Calculations on (10-10) cleavage with C replacing Al atoms at the fracture plane in hexagonal aluminum nitride [No. 186] (B4 structure, planar density of carbon atoms 1.62/nm², equivalent to 1 in 4 primitive cells of the plane, zero net cell charge, atomic layers 1.79 Å apart at the cleavage plane, each half ending in Al and N) with r2SCAN+rVV10 on r2SCAN geometries (remark: not checked against measurements; may depend on the slab's thickness) yield a relaxed ΔW_sep per C atom (bulk-to-surface E_seg, negative if embrittling) of -3.75 eV, a relative change in relaxed W_sep vs. the pure crystal of -18.6 % and a relaxed W_sep (total for the two surfaces) of 4.27 J m⁻².
Calculations on the first transition state in the aqueous cleavage of the Si-O bond of Si(OH)3-OB(OH)3⁻ (a cluster model of borosilicate glass) by two HF (3 further explicit waters, etchant at 1 mol/L, its parts already together, associative path; at this point: Si-F forms) with B3LYP-D4/C-PCM yield a Si–O(leaving group) distance of 1.624 Å, an imaginary-mode frequency ν_i (magnitude) of 169 1/cm, an interatomic distance r(Si-F) for the developing bond of 2.124 Å and an attack angle relative to the bond to the leaving group of 88 deg.
With PBEsol on HSE06 geometries, we obtain for the C-Ge pair (C_Al–Ge_Al) in corundum (alumina) (defect charge -1, electron spin 1/2, point symmetry ~C3) (remark: this charge is never the stable one) a net spin magnetization summed over all Al sites of 0.03 electrons, a net spin magnetization summed over all C sites of 0.03 electrons, a net spin magnetization summed over all Ge sites of 0.43 electrons and a net spin magnetization summed over all O sites of 0.51 electrons.
With HSE06 on r2SCAN geometries, we obtain for a Zn atom (bonded to 4 O; 4.00 Å from the defect) at an O vacancy holding one H (charge +1; as H on metal; the missing O was bonded to 4 Zn; nearest metals Zn at 1.9 Å, Zn at 2.0 Å, Zn at 2.1 Å, Zn at 3.1 Å and Zn at 3.1 Å) in amorphous In-Zn oxide (In:Zn = 1:5) (remark: such values missed their lab check; a learned potential made the glass) a ⁶⁷Zn quadrupolar coupling constant C_Q of 22.9 MHz.
With r²SCAN, we obtain for a Zn atom (bonded to 4 O; to 5 O without the defect; 2.52 Å from the defect) at an O vacancy (charge 0; the missing O was bonded to 2 In, 1 Ga and 1 Zn; nearest metals In at 2.3 Å, In at 2.4 Å, Zn at 2.5 Å, Ga at 3.0 Å and Zn at 3.2 Å) in amorphous 2:1:3 indium-gallium-zinc oxide (remark: such values missed their lab check; a learned potential made the glass) a ⁶⁷Zn quadrupolar coupling constant C_Q of -28.6 MHz and an EFG asymmetry parameter η of 0.84.
With r2SCAN on HSE06 geometries, we obtain for Pt on Si's site next to Zn on Si's site in diamond cubic Si [Fd-3m] (charge -1, spin 1/2, about Cs symmetry, nucleus: Si with 1 Pt at 2.32 Å and 3 Si at 2.35 to 2.39 Å, 2.32 Å from the atom with the most spin, mean of 2 alike) (remark: sensitive to the k-mesh) a ∫(ρ↑ − ρ↓) dV over the atom's Voronoi cell of 0.057 electrons.
With HSE, we obtain for W on Sb's site in stibnite Sb2S3 [Pnma] (on the 4c site with 5 S neighbours at a mean 2.70 Å, with the pure elements as reservoirs) (remark: a hybrid suits this metal reservoir poorly; not checked against measurements) an energy of defect formation with the Fermi level at the gap centre of 0.37 eV, a preferred defect charge q with the electron chemical potential at mid-gap of 1 e, a formation energy at the VBM for charge state +3 of -2.18 eV, a formation energy at the VBM for charge state +2 of -1.45 eV, a formation energy at the VBM for charge state +1 of -0.55 eV and a formation energy at the VBM for charge state 0 of 0.56 eV.
Calculations on the reaction AsH3(g) → AsH2* + H* (dissociative adsorption; AsH2 goes to the Si atom and H to the Ge atom) at the two atoms of one dimer (bare Si and bare Ge) on clean Si0.5Ge0.5(001)-(2×1) at the in-plane lattice constant of Si (−2.0% strain) (periodic surface cell, 2.36 nm²) with RPBE//r2SCAN+rVV10 (remark: not checked against measurements; one random arrangement of the alloy) yield an adsorption energy prior to reaction, negative for binding of -0.36 eV and an energy change on going from the separated reactants to the product of -1.24 eV.
Calculations on the band of the rock of CH2 bonded to C and N (mixed with the rock of CH3 bonded to C; the higher in wavenumber of 2 such; one mode per cell) at the reacting site after the step O-SiMe3* + SiH2(NEt2)2 → O-SiH2(NEt2)* + SiMe3(NEt2) (earlier: SiMe3(NMe2) binds at O-H and loses NMe2 as HNMe2) on low-cristobalite SiO2(101) (single-silanol coverage: 4.9 nm⁻²) (supercell cross-section 1.6 nm²) with rev-vdW-DF2 (remark: such values missed their lab check in r2SCAN+rVV10; the product may have lower forms) yield a harmonic frequency of 1182 1/cm.
With TASK, we obtain for a Si dangling bond (backed by three N) after O addition, near the interface of Si3N4 on the polar faces of Al0.25Ga0.75N (1.0 Å deep in a-Si3N4 on N-face Al0.25Ga0.75N (000-1), interface 2) (remark: one site in one model; a metastable level in HSE06; a lower structure may be missing; the passivant also bonds to other atoms; its rebonding leaves an atom further out short of a bond; the same calculation in HSE06 missed its lab check) a defect transition level (+1/0) above E_V of Al0.25Ga0.75N of 2.23 eV.
Calculations on V_O near the HfO2/GaN(0001) interface (3.0 Å from the Ga-face GaN (0001) interface (interface 1) into the amorphous HfO2, bonded to 3 Hf, E_F at the GaN VBM, O2-molecule reservoir) with HSE (remark: one site in one model; includes a wider rearrangement of the stack; the defect moves or rebonds away from this site; not checked against measurements) yield a defect formation energy in charge state +1 of 1.93 eV.
Calculations on HCO adsorbate on Ru(10-15) with a preadsorbed Me-amd density of 2.4 nm⁻² (1.69 nm² cell, Me-amd: N,N'-dimethylacetamidinate) with rev-vdW-DF2 (remark: this method missed its lab check on clean surfaces; an adsorbed state may be short-lived) yield a ΔE_f (vs. CH4(g), H2O(g), H2(g)) of 0.83 eV.
Calculations on an O atom (bonded to 3 In and 1 Zn; 2.86 Å from the defect) at an O vacancy (charge 0; the missing O was bonded to 1 In, 1 Ga and 1 Zn; nearest metals In at 1.8 Å, Ga at 2.5 Å, Zn at 2.6 Å, Zn at 2.7 Å and In at 3.3 Å) in amorphous 3:2:1 indium-gallium-zinc oxide with r²SCAN (remark: not checked against measurements; a learned potential made the glass; it may ionize in a larger cell; with the core hole its sign may differ) yield an initial-state O 1s core-level shift (CLS) from the mean O binding energy in the defect-free film of -0.21 eV and an O 1s binding energy shift in the initial-state approximation, relative to the same atom without the defect of 0.12 eV.
With RPBE//rev-vdW-DF2, we obtain for SiH3CH3* scission to SiH2CH3* + H* on Si-terminated IrSi (011) (axis convention b < a < c) precovered by 5.1 F nm⁻² (cell cross-section 1.57 nm^2) (remark: the clean surface's value is doubtful) an E_TS(covered) − E_TS(clean), both relative to the gas phase of -0.01 eV.
With r2SCAN+rVV10, we obtain for the etch step (*C)2(*CH)CH + HCl(g) → (*C)2CHCl + *CH2 (HCl breaking the C-C dimer bond) on diamond(100)-(2×1) with each dimer atom capped by one H (supercell cross-section 1.01 nm²) a length of the newly formed C–Cl bond in the product of 1.88 Å and a length of the newly formed C–H bond in the product of 1.07 Å.
Calculations on the S-N pair (S_C–N_i) in 4H-silicon carbide (at the h site of C, total magnetic moment 1 μ_B for q = 0 and 0 μ_B for q = -1, metastable configuration for q = 0) with r²SCAN (remark: one charge is never the lowest (negative U); such values missed their lab check) yield an emission linewidth at 0 K for electron capture by the 0 charge state of 0.48 eV and an emission FWHM at 0 K for hole capture in charge state -1 of 0.37 eV.
Calculations on Cd migration by the vacancy mechanism in WSi2 [I4/mmm] (on Si's site, paired with a vacancy of Si) with PBEsol on r2SCAN geometries (remark: not checked against measurements; may not be converged with the cell's size) yield a solute–vacancy binding enthalpy at 0 K (positive when the pair is bound) of -0.03 eV.
With HSE06+D3(BJ), we obtain for an O vacancy near the interface of amorphous SiO2 on monolayer MoS2 (4.5 Å into the amorphous SiO2 from interface 1, total charge 0, reaction: Si-Si + a free H atom → Si• + H-Si, or a bridge of H) (remark: one path at one site in one model; may include a change elsewhere in the stack; not checked against measurements) an energy of the transition state relative to the final state of 0.77 eV.
Calculations on a surface Co atom (bonded to 9 Co, and to W of the adsorbate; 0.2 Å below the adsorbate-free surface's top heavy atom) beside reacted WCl6 (split into Cl4W (on Co) and 2 × Cl (on Co)) on adsorbate-free Co (0001) facet (surface coverage 1.19 nm⁻²) with RPBE ΔSCF on r2SCAN+rVV10 geometries (remark: its lab check passed, but had no case like this; other products may be lower; about the mean of a spin-split line) yield a Co 2p3/2 CLS relative to the substrate component of 0.34 eV.
With HSE06 on r2SCAN geometries, we obtain for a Zn atom (bonded to 4 O at 1.85 to 2.11 Å) in amorphous In-Ga-Zn oxide (In:Ga:Zn = 1:3:6) (defect-free, quenched sample 6) (remark: such values missed their lab check; a learned potential made the glass; the sign means little, as η is near 1) a ⁶⁷Zn quadrupolar coupling constant C_Q of -28.5 MHz.
With PBEsol on rescaled r2SCAN geometries, we obtain for helium trapped by the tungsten vacancy in cubic tungsten mononitride [No. 221] (He coordinated by 4 N) (remark: not checked against measurements) a ZPE-uncorrected E_bind(He_i–vacancy) with attraction taken as positive of 0.18 eV and a He–vacancy binding energy (relative to interstitial He, positive for attraction, with r2SCAN ZPE correction) of 0.20 eV.
With HSE06-D3(BJ)//r2SCAN+rVV10, we obtain for the reaction AsH2C(CH3)3(g) → AsHC(CH3)3* + H* (dissociative adsorption) at the two atoms of one dimer (bare Ge and bare Ge) on otherwise Cl-covered Ge(001)-2×1 (2.56 nm² cell) (remark: r2SCAN+rVV10 missed its lab check on barriers) an E_a from the adsorbed state of 1.13 eV, an energy of the transition state above the separated reactants of -0.99 eV and a ΔE‡_rev of 1.08 eV.
With transition-state theory on PBEsol with r2SCAN+rVV10's prefactor, we obtain for a Zr adatom on Pt(100) (remark: the same calculation in r2SCAN+rVV10 missed its lab check on barriers) a hop frequency per pathway in the easiest direction at 25 °C of 2.7e-12 s⁻¹, a hop frequency per pathway in the easiest direction at 100 °C of 1.8e-07 s⁻¹, a hop frequency per pathway in the easiest direction at 250 °C of 0.059 s⁻¹ and a hop frequency per pathway in the easiest direction at 400 °C of 67 s⁻¹.
Calculations on Pt interstitial in a-Si3N4 (q = -1, average of the lowest-energy sites of the cells) with r²SCAN (remark: this method missed its lab check; a learned potential made the glass; the guest binds to a flaw of the glass in some cells; charge or spin leaves the guest in some cells) yield a shortest Pt–X distance (X = any atom) of 2.11 Å.